First-principles data

When interstitial H in amorphous InGaZnO4 of low density (4.75 g/cm³) (charge -1, with H bonded to Zn at 1.57 Å, and 3.00 Å from the nearest O) is calculated with r2SCAN (remark: a learned potential made the glass; this method's wavenumbers just missed their lab check), the highest-frequency H vibrational mode (harmonic) is 1657 1/cm and the Bader charge on H is -0.43 e.

When H interstitial in an amorphous In-Ga mixed oxide (In:Ga = 1:1 by moles of metal) (Ga–H configuration (1.54 Å), 2.45 Å between H and the closest O, charge state q = -1) is calculated with r2SCAN (remark: a learned potential made the glass; this method's wavenumbers just missed their lab check), the highest-frequency H vibrational mode (harmonic) is 1998 1/cm and the Bader charge on H is -0.39 e.

When an O vacancy with one H inside, in amorphous GaZnO (cation ratio Ga:Zn = 1:1) (one H–Ga bond (1.66 Å) and one H–Zn bond (1.84 Å), first O neighbour of H at 2.47 Å, defect in the -1 charge state) is calculated with r2SCAN (remark: a learned potential made the glass; this method's wavenumbers just missed their lab check), the highest-frequency H vibrational mode (harmonic) is 1524 1/cm and the Bader charge on H is -0.47 e.